Calculated properties

Crystal; Case; Theory; Remark; log10 of the relative uptake rate on W(110) versus SiO2 at 150 °C; log10 of the relative uptake rate on W(110) versus SiO2 at 250 °C; log10 of the relative uptake rate on W(110) versus SiO2 at 350 °C
clean W(110) compared with amorphous SiO2 with an OH density of 4.1 nm⁻²; "initial uptake of HfCl4 after the inhibitor 1,2,4-triazole (100 Pa; a layer with a one-molecule gap in each cell wherever it stays), precursor partial pressure 10 Pa"; transition-state theory on rev-vdW-DF2//r²SCAN+rVV10 (no better than guessing on published processes); "this method missed its lab check on sticking probabilities; first steps on ideal surfaces, not a film's selectivity; one patch of a glass that a learned potential made; the slab has a lower form; this approach missed its lab check on selectivity; uptake on W(110) may be too high"; 0.1; 0.4; 1.0